formula; space group; method; calculated Eg [eV]
Cs3LaCl6; Fm-3m, cubic; r²SCAN0; 7.10
LiSiBO4; R3, rhombohedral; DD-r²SCANH; 10.52
CaYAu2Si2; P-6m2; r2SCAN meta-GGA; 0.00
CsAgPdCl6; F-43m, cubic; HSE06 hybrid DFT; 0.82
RaGeF4; Aem2, orthorhombic; HSE06 hybrid DFT; 5.59
Ti2V3C3N2; I4/mmm, tetragonal; r2SCAN meta-GGA; 0.00
Na2B4O6(C2O4); P1, triclinic; DD-r²SCANH; 7.92
HfNb2O7; P6_3/mmc, hexagonal; GGA-PBE; 3.68